DFT results

compound; space group; case; theory; E_form [eV]
monoclinic Ga3In2As4Sb; Cm; neutral Va_Ga center (next to 2 As and 2 Sb), 30-atom host supercell, chemical potentials taken from the elemental phases; SevenNet-0 (machine-learned potential); 1.4
orthorhombic Al4CuPdCa2; Amm2; neutral Va_Ca center (next to 10 Al and 3 Pd), 32-atom host supercell, chemical potentials taken from the elemental phases; r2SCAN+D3(BJ)-ATM; 2.8